DFT results

Calculations on SbSeBr in No. 186 with HSE06+D3 yield an elastic constant C33 of 18.40 GPa, an elastic constant C44 of 4.98 GPa and a Poisson's ratio (Hill average) of 0.271.